DFT results

According to r2SCAN+rVV10, an inhibitor layer of benzaldehyde (bound by benzaldehyde + H* → C7H7O*) on OH-terminated amorphous SiO2 (4.1 OH nm⁻²) (supercell area of 1.45 nm²) (remark: this method missed its lab check on layers' densities and losses; one patch of a glass that a learned potential made; the slab has a lower form; this layer may not form) has a saturation uptake per unit area, until sites run out or further molecules gain over 0.5 eV less than the first of 3.4 molecules per nm².

At the r2SCAN+rVV10 level, an inhibitor layer of diethyl disulfide (bound by Et2S2 → Et2S2*) on OH-terminated amorphous HfO2 (6.7 OH nm⁻²) (supercell area of 1.19 nm²) (remark: this method missed its lab check on layers' densities and losses; one more molecule would fit; one patch of a glass that a learned potential made; this layer may not form) shows a saturation uptake per unit area, until sites run out or further molecules gain over 0.5 eV less than the first of 0.8 molecules per nm².